Compound  System  Functional  Remark  E_seg relative to the most stable site in bulk Mo (negative if bound) [eV]
interstitial C at the asymmetric 33.6° grain boundary (-2 -13 5)/(-3 -3 2) (Σ33) in bcc Mo  site ranked 3 of 76 from the most stable by a learned potential, 0.72 solute atoms per nm²  DFT-r2SCAN  not checked against measurements  -2.19